Simulation summary

formula  symmetry  functional  ratio of the heaviest to the lightest electron mass within the layers in r2SCAN  electron mass in the lightest direction within the layers in r2SCAN [mₑ]
In2S5  C2/c  derived from a calculation of effective masses (r2SCAN on HSE06+D3's structure, without spin-orbit coupling)  1.47  0.33